First-principles data

| formula | space group | method | remark | maximum site-projected spin moment [μ_B] |
|---|---|---|---|---|
| H5 Mn1 Rb3 | I4/mcm | HLE17 | not the ground state | 4.447 |